Task: estimate the r2SCAN result for the (100) surface of Y5ScIn6 [Immm] (ending in Y5ScIn6 over Y5ScIn6).
Answer: specific surface energy 0.93 J/m²

Task: estimate the r2SCAN result for the (101) surface of marcasite LiO2 [Pnnm] (ending in O over Li).
Answer: specific surface energy 0.26 J/m²

Task: estimate the r2SCAN result for a (010) slab of Ru4Al13 [C2/m, monoclinic] (2 Ru termination above a half-occupied layer of Al, 2 Al, 8 Al and Ru8Al17).
Answer: specific surface energy 1.51 J/m²

Task: estimate the r2SCAN result for a (100) slab of MnCo2Al3 [P4/mmm, tetragonal] (a half-occupied layer of Al termination above MnCo2).
Answer: specific surface energy 2.46 J/m²

Q: What does r2SCAN+rVV10 give for a (001) slab of C5H4N2O5Pb [P2_1/c, monoclinic] (H (out of CHON) termination above CON (out of CHON), C3O, CO2N, H, PbH2O, PbH2O, H, CO2N, C3O, CHON, CHON and C3O)?
A: The specific surface energy is 0.34 J/m².

Task: estimate the r2SCAN result for a (11-1) slab of M-GdTaO4 (O termination above Gd).
Answer: specific surface energy 1.33 J/m²

Task: estimate the r2SCAN result for a (001) slab of TbPdGa2 [Cmcm, orthorhombic] (Ga termination above TbPd).
Answer: specific surface energy 1.45 J/m²

Q: What does r2SCAN give for a (100) slab of Ta3B2 [P4/mbm, tetragonal] (Ta termination above B)?
A: The specific surface energy is 3.55 J/m².